DFT results

## carbon-doped oxide (SiCOH) with one CH3 for every three Si (amorphous Si₃₀C₁₀O₅₅H₃₀ model), one NO molecule, diffusion bottleneck in a single cell, its center 1.66 Å from the closest atom of the guest-free glass, closest contact d(N–H) = 2.18 Å
transition-state theory on r2SCAN+rVV10 results
remark: not checked against measurements; the glass is a bond-switching model; the search can miss sites where the gas takes an electron or reacts; the barrier is only a lower bound for its path; the top is approximate, as no saddle converged; uncertain by an order of magnitude or more; a real film may be far more permeable
log10 of the permeability in mol/(m s Pa) (that cell's, dilute gas, 25 °C): -20.0
log10 of the permeability in mol/(m s Pa) (that cell's, dilute gas, 200 °C): -18.1
log10 of the permeability in mol/(m s Pa) (that cell's, dilute gas, 400 °C): -17.1

## standard-density a-SiO₂ network prepared by the bond-switch technique, one H2O molecule, single-cell bottleneck in a ring containing 7 silicon and 7 oxygen atoms, center-to-nearest-atom distance 2.33 Å in the pristine glass, closest approach 1.80 Å between H and O
transition-state theory on r2SCAN+rVV10 results
remark: not checked against measurements; the glass is a bond-switching model; may hold only below about 10^4 Pa; uncertain by an order of magnitude or more; a real film may be far more permeable
log10 of the permeability in mol/(m s Pa) (that cell's, dilute gas, 25 °C): -21.0

## porous organosilicate glass (SiCOH) with two methyl groups to three Si (modelled as Si27C18O45H54), one Cl2 molecule
transition-state theory on PBE0-D3(BJ) on r2SCAN+rVV10 geometries results
remark: not checked against measurements; the glass is a bond-switching model; may hold only below about 10^4 Pa; for the intact gas, which may also react with the glass; uncertain by an order of magnitude or more; a real film may be far more permeable; in some cells what the saddle joins is unconfirmed, or one of the path's saddles is unconfirmed, so the barrier may be too low, or the top is approximate, as no saddle converged, or a lower path may be missing, or the barrier is only a lower bound for its path
log10 of the permeability in mol/(m s Pa) (dilute gas, 25 °C, median over 5 cells): -10.9

## OSG (SiCOH) with a Si-CH₂-Si to Si-O-Si ratio of 1:3 (Si₃₂C₁₆O₄₈H₃₂ cell), one He atom, closest guest–host pair He···O at 2.25 Å, in one cell's bottleneck, bounded by a ring of 7 Si, 1 C and 6 O and centred 2.03 Å from the nearest atom of the glass without the guest
transition-state theory on r2SCAN+rVV10 results
remark: not checked against measurements; the glass is a bond-switching model; uncertain by an order of magnitude or more; a real film may be far more permeable
log10 of the permeability in mol/(m s Pa) (that cell's, dilute gas, 25 °C): -19.4
log10 of the permeability in mol/(m s Pa) (that cell's, dilute gas, 200 °C): -17.1
log10 of the permeability in mol/(m s Pa) (that cell's, dilute gas, 400 °C): -15.9

## amorphous SiO2 with one OH group to six Si (modelled as Si36O75H6), one H2 molecule, at one cell's bottleneck, in a ring of 11 Si and 11 O atoms, centred 2.32 Å from the nearest atom of the undisturbed glass, closest contact H to O 2.25 Å
transition-state theory on r2SCAN+rVV10 results
remark: not checked against measurements; the glass is a bond-switching model; uncertain by an order of magnitude or more; a real film may be far more permeable
log10 of the permeability in mol/(m s Pa) (that cell's, dilute gas, 25 °C): -17.7
log10 of the permeability in mol/(m s Pa) (that cell's, dilute gas, 200 °C): -15.7
log10 of the permeability in mol/(m s Pa) (that cell's, dilute gas, 400 °C): -14.7

## H-free amorphous silicon oxycarbide with 9 at.% C (Si₄₂C₁₀O₆₄ model), one NH3 molecule, at the bottleneck of one cell, ring of 9 Si, 2 C and 7 O atoms, centered 1.71 Å from the nearest atom of the unperturbed glass, shortest N–Si distance 1.90 Å
transition-state theory on r2SCAN+rVV10 results
remark: not checked against measurements; the glass is a bond-switching model; may hold only below about 10^-3 Pa; for the intact gas, which may also react with the glass; uncertain by an order of magnitude or more; a real film may be far more permeable
log10 of the permeability in mol/(m s Pa) (that cell's, dilute gas, 25 °C): -25.0